PBEsol run on Pb2ZrHfO6 (Pmm2) finished: effective mass of electrons = 0.32 m₀
PBE run on GaInN2 (Pmn21, no. 31), biaxial ε_∥ = -1%, (001) plane finished: effective mass of electrons = 0.06 m₀
GLLB-SC run on Cs2KInI6 (Fm-3m) finished: effective mass of electrons = 0.41 m₀
PBEsol run on Cd2KRbF6 (Fm-3m, no. 225) finished: effective mass of electrons = 0.43 m₀
LDA run on InScY2N4 (Pmmm, no. 47), under +4.5% shear between [100] and [010] finished: effective mass of electrons = 0.20 m₀
PBEsol run on In2Sc2YN5 (Cm, no. 8), biaxial ε_∥ = +2%, (001) plane finished: effective mass of electrons = 0.50 m₀
GFN1-xTB (tight binding) run on Ti3HfO8 (C222, no. 21), +2.25% [100] uniaxial strain, lateral dimensions fixed (remark: doubtful) finished: effective mass of electrons = 1.28 m₀
rev-vdW-DF2 run on GaCuCl4 (Cmmm, no. 65), at 6 gigapascals (remark: doubtful: the gap is so narrow that the bands may be inverted) finished: effective mass of electrons = 0.55 m₀
GLLB-SC run on Zn4S3Se (P3m1, no. 156) finished: effective mass of electrons = 0.19 m₀
PBEsol run on Hf3Si3N8 (Pm, no. 6) finished: effective mass of electrons = 0.65 m₀
PBEsol run on AlInSb2 (R3m, no. 160), under uniaxial strain of -3% in the [0001] direction finished: effective mass of electrons = 0.03 m₀
PBEsol run on Zn3MgO4 (P3m1, no. 156), biaxial ε_∥ = -0.5%, (11-20) plane finished: effective mass of electrons = 0.20 m₀
PBEsol run on LaSi2TaO8 (I-4m2, no. 119) (remark: doubtful) finished: effective mass of electrons = 2.15 m₀
r2SCAN run on LaCuC2O6 (R-3, no. 148) finished: effective mass of electrons = 1.86 m₀
PBEsol run on AlGaMgO4 (Imma, no. 74), -2.4% [100] uniaxial strain, lateral dimensions fixed finished: effective mass of electrons = 0.33 m₀
LDA run on ZnCd3Se4 (Pm, no. 6) finished: effective mass of electrons = 0.05 m₀